Simulation summary

In2GaP2As in P3m1; PET-OMAD-S (machine-learned potential); heat of formation -0.2 eV atom⁻¹
Ga4PN3 in Pm-3m; hybrid DFT (HSE06) (remark: doubtful: the cell and its end members may not have kept one structure); formation energy referenced to the Fm-3m phases of GaN and GaP 435.6 meV/atom
ZnAlNO in Pca21; r2SCAN+D3(BJ) (remark: without LO-TO splitting); ω_max(Γ) 772 cm^-1
wurtzite InSb, -0.75% [0001] uniaxial strain; DFT-LDA; energy difference ΔE with respect to the unstrained lattice 0.456 meV/atom; uniaxial stress (tension positive) -0.620 GPa
Au3Ag4 intermetallic in Immm, +2.4% [010] uniaxial strain; HSEsol; electronic density of states near the Fermi level (within about 0.2 eV) 0.205 states/eV per atom; energy difference ΔE with respect to the unstrained lattice 1.868 meV/atom; uniaxial stress (tension positive) 1.505 GPa
PdAuSn4 in P4/mmm; hybrid DFT (HSE06); electronic density of states near the Fermi level (within about 0.2 eV) 0.359 states/eV per atom
ordered Hg0.5Zn0.5Te in I-42d, at 4.5 GPa; HISS (remark: without LO-TO splitting); ω_max(Γ) 213 cm^-1
Hf8Ga2SiGe in P422; DFT (PBEsol); electronic density of states near the Fermi level (within about 0.4 eV) 0.787 states/eV per atom; Hill-averaged shear modulus GH 81.62 GPa; E_VRH 203.8 GPa; maximum zone-centre phonon frequency ω_max of the modelled cell 320.0 cm^-1; formation energy referenced to the I422 phases of Hf4GaSi and Hf4GaGe -1.253 meV/atom; Voigt-Reuss-Hill Poisson ratio ν_VRH 0.249